First-principles data

Si, B_Si-N_Si | r2SCAN meta-GGA | (0/−) CTL above the VBM: 0.66 eV
MgCa₂Li₄Si₂N₆ (space group No. 12), O_N, on the 8j site with fractional coordinates 0.18, 0.14, 0.25 | r2SCAN with HSE06 band edges (remark: further charges may be stable) | (+/−) CTL above the VBM: 4.25 eV | (+/−) CTL below the CBM: 0.34 eV
V₂O₉Se₂ (space group No. 14), v_V, Wyckoff 4e, x = 0.39, y = 0.13, z = 0.63 | r2SCAN+rVV10 with HSE06 band edges | (−/2−) CTL above the VBM: 2.41 eV | (−/2−) CTL below the CBM: 0.89 eV | (2−/3−) CTL above the VBM: 2.89 eV | (2−/3−) CTL below the CBM: 0.41 eV | (3−/5−) CTL above the VBM: 2.96 eV | (3−/5−) CTL below the CBM: 0.35 eV
zinc-blende AlAs (space group F-43m), Si on Al's site next to a vacancy of As | HSE06 hybrid DFT (remark: Si_Al–v_As(-2) can rearrange into a lower defect; Si_Al–v_As can rearrange into a lower defect; at or just beyond a band edge in HSE06) | (−/2−) CTL above the VBM: 2.14 eV | (−/2−) CTL below the CBM: -0.04 eV
LaOS (space group Cmce), S vacancy | r2SCAN with HSE06 band edges | (0/−) CTL above the VBM: 1.65 eV | (0/−) CTL below the CBM: 0.85 eV
MgSiP₂ (space group No. 33), V_Si | r2SCAN with HSE06 band edges (remark: further charges may be stable) | (2+/+) CTL above the VBM: 0.75 eV | (2+/+) CTL below the CBM: 1.80 eV | (+/0) CTL above the VBM: 0.77 eV | (+/0) CTL below the CBM: 1.78 eV | (0/3−) CTL above the VBM: 2.16 eV | (0/3−) CTL below the CBM: 0.39 eV
Sb3O4F (space group P21/c), F vacancy | DD-RSH-CAM (remark: further charges may be stable) | (+/−) CTL above the VBM: 3.47 eV | (+/−) CTL below the CBM: 1.46 eV
Na₈GeAs₄ (space group No. 227), Hᵢ | r2SCAN with HSE06 band edges (remark: further charges may be stable) | (+/−) CTL above the VBM: 0.68 eV | (+/−) CTL below the CBM: 0.02 eV
ordered Hf₀.₅Zr₀.₅O₂ (space group No. 7), Al_Zr-Si_Hf, long-range-ordered alloy | HSE06 hybrid DFT (remark: the host may rearrange around Al_Zr–Si_Hf(+1)) | (+/0) CTL above the VBM: 0.95 eV | (+/0) CTL below the CBM: 4.63 eV
TiMg₂O₄ (space group No. 91), Mgᵢ | HSE06 hybrid DFT (remark: further charges may be stable) | (2+/+) CTL above the VBM: 4.20 eV | (2+/+) CTL below the CBM: 1.03 eV
AlY₃O₆ (space group No. 36), V_Y, on the 8b lattice site at 0.19, 0.39, 0.04 | HSE06 hybrid DFT | (−/3−) CTL above the VBM: 1.96 eV | (−/3−) CTL below the CBM: 4.12 eV
BiI₃ (space group No. 162), Cuᵢ | r2SCAN+rVV10 with HSE06 band edges | (2+/+) CTL above the VBM: 0.57 eV | (2+/+) CTL below the CBM: 2.31 eV | (+/0) CTL above the VBM: 2.32 eV | (+/0) CTL below the CBM: 0.57 eV | (0/−) CTL above the VBM: 2.56 eV | (0/−) CTL below the CBM: 0.32 eV
orthorhombic LaInO3 (space group Pnma), O vacancy, site 4c at 0.46 0.25 0.61 | r2SCAN with HSE06 band edges (remark: further charges may be stable) | (2+/+) CTL above the VBM: 2.67 eV | (2+/+) CTL below the CBM: 1.63 eV | (+/0) CTL above the VBM: 2.79 eV | (+/0) CTL below the CBM: 1.51 eV
CdMg₂Te₃ (space group No. 9), Te_Cd | r2SCAN+rVV10 with HSE06 band edges | (−/2−) CTL above the VBM: 1.86 eV | (−/2−) CTL below the CBM: 0.85 eV
hexagonal delafossite ScCuO₂, Co_Sc | HSE06 hybrid DFT | (0/−) CTL above the VBM: 0.41 eV | (0/−) CTL below the CBM: 3.26 eV
Al₃AgAs₂Se₂ (space group No. 115), Si_Al, Wyckoff position 1d (0, 0, 0.5) | DD-RSH-CAM (remark: further charges may be stable) | (+/−) CTL above the VBM: 2.23 eV | (+/−) CTL below the CBM: 0.21 eV